Crystal & Symmetry & Case & Method & Result \\
\hline
yellow-phase CsSnI3 & Pnma & 119Sn Mössbauer spectrum & r2SCAN+rVV10 & isomer shift against CaSnO3 or SnO2 (Sn) 4.00 mm/s; quadrupole splitting (Sn) 0.41 mm/s; field gradient Vzz (Sn) -4.88 ×10²¹ V/m²; field gradient's asymmetry (Sn) 0.34 \\
Ba2CuSnS5 & Cmc21 & 119Sn Mössbauer spectrum & r2SCAN+rVV10 & isomer shift against CaSnO3 or SnO2 (Sn) 1.28 mm/s; quadrupole splitting (Sn) 1.02 mm/s; field gradient Vzz (Sn) -12.1 ×10²¹ V/m²; field gradient's asymmetry (Sn) 0.26 \\
Sn2Cu9Ca & P4/mbm, No. 127 & Mössbauer signal from 119Sn nuclei & r2SCAN meta-GGA & isomer shift against CaSnO3 or SnO2 (Sn) 1.61 mm/s; quadrupole splitting (Sn) 0.43 mm/s; field gradient Vzz (Sn) -4.84 ×10²¹ V/m²; field gradient's asymmetry (Sn) 0.72 \\
SnKCsSeS2 & C2/m, No. 12 & Mössbauer signal from 119Sn nuclei & r2SCAN+rVV10 & isomer shift against CaSnO3 or SnO2 (Sn) 1.36 mm/s; quadrupole splitting (Sn) 1.28 mm/s; field gradient Vzz (Sn) -13.6 ×10²¹ V/m²; field gradient's asymmetry (Sn) 0.95 \\
C32H16Cl2N8Sn & P-1, No. 2 & Mössbauer signal from 119Sn nuclei & r2SCAN+rVV10 & isomer shift against CaSnO3 or SnO2 (Sn) 0.25 mm/s; quadrupole splitting (Sn) -1.18 mm/s; field gradient Vzz (Sn) 14.2 ×10²¹ V/m²; field gradient's asymmetry (Sn) 0.13 \\
SnBa2Se2S2 & P2_1/m, No. 11 & Mössbauer signal from 119Sn nuclei & r2SCAN+rVV10 & isomer shift against CaSnO3 or SnO2 (Sn) 1.34 mm/s; quadrupole splitting (Sn) 0.17 mm/s; field gradient Vzz (Sn) -1.98 ×10²¹ V/m²; field gradient's asymmetry (Sn) 0.38 \\
SnVMg14 & Amm2, No. 38 & Mössbauer signal from 119Sn nuclei & r2SCAN meta-GGA & isomer shift against CaSnO3 or SnO2 (Sn) 2.09 mm/s; quadrupole splitting (Sn) 0.63 mm/s; field gradient Vzz (Sn) -6.75 ×10²¹ V/m²; field gradient's asymmetry (Sn) 0.89 \\
SnAuAgCa & F-43m, No. 216 & Mössbauer signal from 119Sn nuclei & r2SCAN meta-GGA & isomer shift against CaSnO3 or SnO2 (Sn) 2.00 mm/s; quadrupole splitting (Sn) 0.00 mm/s \\